Computed values

interstitial H near the a-La₂O₃/a-HfO₂ interface, 6.3 Å from interface 2 in a-La₂O₃, bonded to 1 O for q = +1 and to 4 La for q = -1 by HISS (remark: one site in one model; a metastable level in HSE06; the H stays a proton, with its electrons on the stack's own atoms; the same calculation in HSE06 missed its lab check) → transition level above valence band of amorphous La2O3 (+1/0) 4.57 eV